crystal & case & theory & remark & E$_{ad}$ (negative values indicate attraction to the surface) [eV] \\
\hline
Ge(OEt)4 adsorbed on α-cristobalite SiO2(101) with 4.9 single silanols per nm² & molecular adsorbate, areal density 0.61 nm⁻² & r²SCAN+rVV10 & this method missed its lab check & -1.25 \\